DFT results

Within GGA-PBEsol, rhombohedral PbSiGe2 in R3m is found to have a crystallographic density Dx of 6.065 g/cm3, an average nearest-neighbour interatomic distance of 2.485 Å, a cell parameter a of 4.167 Å, a lattice parameter c of 20.78 Å and a mean Pb-site bond distance (CN = 4) of 2.667 Å.